OFR2 gives a neutral V_{Al} center (14-fold site) in Al₃CoRh₂ (space group P4/mmm) (supercell of 24 atoms) a density of states within about 0.4 eV of the Fermi level of 0.291 states/eV per atom, a net spin moment of the cell of 0.011 μB and a largest spin moment on one atom of 0.004 μB.
r²SCAN+SOC gives Al₆Cu₂CoRu (space group P3m1) a density of states within about 0.4 eV of the Fermi level of 0.387 states/eV per atom.
LAK predicts that Ta3Nb5N8 (space group P-6m2) has a density of states within about 0.4 eV of the Fermi level of 0.169 states/eV per atom.
LDA gives CoTiGe (space group P31m) a density of states within about 0.4 eV of the Fermi level of 0.800 states/eV per atom, a spin polarisation near the Fermi level of 1.78 % and a largest spin moment on one atom of 0.118 μB.
r²SCAN predicts that a neutral P_{Sb} center (site 3 of 4) in ordered In₀.₂Ga₀.₈P₀.₂Sb₀.₈ (space group R3m) (supercell of 30 atoms) has a density of states within about 0.4 eV of the Fermi level of 0.053 states/eV per atom.
HSE06 gives a Pt_{Co} center in L21 AlFeCo₂ (substituted fraction x = 1/16) (remark: doubtful) a density of states within about 0.4 eV of the Fermi level of 0.271 states/eV per atom and a spin polarisation near the Fermi level of -2.93 %.
r²SCAN+rVV10 predicts that a Ta_{Mo} center (site 2 of 2) in AlMo₂C (space group R3m) (substituted fraction x = 1/14) has a density of states within about 0.4 eV of the Fermi level of 0.544 states/eV per atom.
HSE12s gives a neutral V_{Se} center (site 5 of 6) in a sheet of SnTiSSe₃ (supercell of 36 atoms) a density of states within about 0.4 eV of the Fermi level of 0.123 states/eV per atom.
r²SCAN+SOC gives a Sn_{Ti} center (site 2 of 4) in ordered Zr₀.₅Ti₀.₅N (space group P4mm) (with 25% tin) a density of states within about 0.4 eV of the Fermi level of 0.377 states/eV per atom.
OFR2 predicts that a neutral Ru vacancy in RuPt (space group R-3m) (32-atom cell) has a density of states within about 0.4 eV of the Fermi level of 1.307 states/eV per atom.
HSE06 gives Se substituting for P (site 2 of 2) in Sc8P3S4 (space group C2/m) (1 in 6) a density of states within about 0.4 eV of the Fermi level of 0.330 states/eV per atom.
HSE06+D3(BJ) predicts that a neutral V_{Nb} center in W₃NbS₆Se₂ (space group P3m1) (supercell of 48 atoms) has a density of states within about 0.4 eV of the Fermi level of 0.112 states/eV per atom.
r²SCAN gives ScTaAl4 (space group F-43m) a density of states within about 0.4 eV of the Fermi level of 0.272 states/eV per atom.
r²SCAN+rVV10 gives a Ga_{B} center in B27-TiB (with 25% gallium) a density of states within about 0.4 eV of the Fermi level of 0.533 states/eV per atom.
WC predicts that LaZrSi (space group P4/nmm) has a density of states within about 0.4 eV of the Fermi level of 1.217 states/eV per atom.
LDA predicts that ScKTe₄ (space group P4/nbm) has a density of states within about 0.4 eV of the Fermi level of 0.298 states/eV per atom.
HSEsol predicts that Hg substituting for Zn in Pd8Zn2P (space group P4/mmm) (1 in 8) has a density of states within about 0.4 eV of the Fermi level of 0.393 states/eV per atom.
HSE03 gives a neutral Ta vacancy (6-fold site) in Ta4B3Sn (space group P63/mmc) (48-atom cell) a density of states within about 0.4 eV of the Fermi level of 0.245 states/eV per atom.
r²SCAN+SOC predicts that a Pb_{Sn} center in SnWS₂Se₂ (space group P-6m2) (substituted fraction x = 1/4) has a density of states within about 0.4 eV of the Fermi level of 0.329 states/eV per atom.
r²SCAN+SOC predicts that a neutral Ca_{Al} center (site 1 of 5) in Al₇AgCa₂ (space group P4mm) (supercell of 40 atoms) has a density of states within about 0.4 eV of the Fermi level of 0.278 states/eV per atom.
HSE06 gives RuCaO₃ (space group P6₃22) a density of states within about 0.4 eV of the Fermi level of 0.420 states/eV per atom, a shear modulus (Hill average) of 56.62 GPa, a Young's modulus (Hill average) of 146.8 GPa, an elastic constant C11 of 156.8 GPa, an elastic constant C12 of 85.93 GPa and an elastic constant C13 of 61.65 GPa.
optB88-vdW predicts that a Ge_{C} center (next to 6 Zr) in ordered Hf₀.₅Zr₁.₅AlC (space group P3m1) (substituted fraction x = 1/8) has a density of states within about 0.4 eV of the Fermi level of 0.423 states/eV per atom.
SG4 predicts that Ti substituting for Hf in HfIrAl5 (space group P4/mmm) (1 in 4) has a density of states within about 0.4 eV of the Fermi level of 0.367 states/eV per atom.
MS1 predicts that a neutral Sb_{Ti} center (14-fold site) in CoTi₆Sb₂ (space group P-62m) (supercell of 27 atoms) has a density of states within about 0.4 eV of the Fermi level of 0.821 states/eV per atom.
r²SCAN+SOC gives a neutral Ta-on-In antisite in Ta3In (space group Pm-3n) (32-atom cell) a density of states within about 0.4 eV of the Fermi level of 1.046 states/eV per atom.
PBEsol gives Fe₆Ho₂BC₃ (space group P-6m2) (remark: doubtful: the run may have ended in a false, metastable or unconverged electronic or spin state) a density of states within about 0.4 eV of the Fermi level of 1.552 states/eV per atom and an energy of mixing from HoFe3B2 and HoFe3C2 in the P6/mmm structure of 2.446 meV/atom.
HSE06 gives Ta₂Si (space group Pnma) a density of states within about 0.4 eV of the Fermi level of 0.288 states/eV per atom.
PBEsol predicts that a Bi_{Ta} center (next to 2 Mo, 2 Ta and 4 W) in Mo₂W₃Ta₃ (space group Amm2) (substituted fraction x = 1/12) has a density of states within about 0.4 eV of the Fermi level of 0.579 states/eV per atom.
PBEsol predicts that a Sc_{La} center in CoY₂LaSr (space group P2/m) (substituted fraction x = 1/6) has a density of states within about 0.4 eV of the Fermi level of 1.197 states/eV per atom.
r²SCAN predicts that Cu₄Ni₂Ca (space group I4/mmm) has a density of states within about 0.4 eV of the Fermi level of 0.632 states/eV per atom.
LDA gives AlZn (space group P4/nmm) (remark: doubtful) a density of states within about 0.4 eV of the Fermi level of 0.343 states/eV per atom.
r²SCAN gives In₃AuCa₃Ge₂ (space group P31m) a density of states within about 0.4 eV of the Fermi level of 0.191 states/eV per atom.